First-principles data

Task: estimate the r2SCAN meta-GGA result for Pb3KSe4 (space group Pm-3m).
Answer: net magnetization 0.00 μB per atom

Task: estimate the r²SCAN+U result for ZnNi2B2O6 (space group Pnnm).
Answer: calculated density 4.91 g/cm³ and decomposition energy ΔEd (compound minus competing phases) 40 meV/atom

Task: estimate the PBEsol+DMFT at 600 K with a fixed double counting, paramagnetic result for Ru4FeHfGe2 (space group I41/amd) (double counting: fixed, kelvin: 600).
Answer: PM-state E_gap (DMFT) 0.0 eV, maximum persistent local moment μ_loc (one Cartesian component, paramagnetic DMFT) 2.8 μB and maximum root-mean-square z component of the instantaneous local moment in DMFT 2.93 μB

Task: estimate the r²SCAN+U result for V2ThMnO8 (space group I-4m2).
Answer: volume 13.6 A^3/atom